Calculated properties

We ran GGA-PBEsol on SrGeH6 (space group R-3m) and found that its lowest optical-branch frequency at the BZ center (negative for an imaginary mode) is -206.1 1/cm. When Sc4RhCo2Hg (space group R-3m) (-1.2% biaxial strain parallel to (0001)) is calculated with GGA-PBEsol, the volume per atom is 16.5 Å3/atom. We ran vdW-DF-cx on HgZn5 (space group P-62m) and found that its DOS near EF (about ±0.2 eV) is 0.292 states/eV per atom. We ran PET-OMat-S (machine-learned potential) on ordered Sr2.5Ca0.5Mg2 (space group P4/mmm) and found that its volume per atom is 38.9 Å3/atom. When Ca3FeNb2O9 (space group P-3m1) is calculated with AM05, the DOS near EF (about ±0.4 eV) is 0.160 states/eV per atom, the spin polarisation near the Fermi level is -88.98 % and the largest on-site spin moment is 3.599 μ_B. We ran HSE on TiNbSn2As2 (space group P4mm) (+4.5% biaxial strain parallel to (001)) and found that its volume per atom is 21.0 Å3/atom. We ran r²SCAN on WTeO6 (space group Cmmm) (-1.6% biaxial strain parallel to (100)) and found that its strain-induced change in total energy is 12.54 meV per atom and its average in-plane stress (tensile positive) is -8.575 GPa. When Y2Cr2C3 (space group C2/m) (-1% biaxial strain in the (001) plane) is calculated with r²SCAN, the maximum first-shell bond length around carbon is 1.990 Å and the strain component in the direction normal to (001) is 0.826 %. When TeSe3O8 (space group Pm) (-1% uniaxial strain along [010]) is calculated with PET-OMAD-S+D3(BJ) (machine-learned potential), the strain-induced change in total energy is 0.568 meV per atom and the stress along the uniaxial loading direction (positive for tension) is -1.341 GPa. We ran r²SCAN on Co3CuNi4 (space group P4/mmm) and found that its volume per atom is 10.7 Å3/atom. We ran DD-r²SCANH on BaPbHgO2Cl2 (space group Cm) and found that its calculated bandgap energy is 4.99 eV. We ran r²SCAN on TiTa5Al2 (space group P-4m2) and found that its DOS near EF (about ±0.2 eV) is 1.299 states/eV per atom.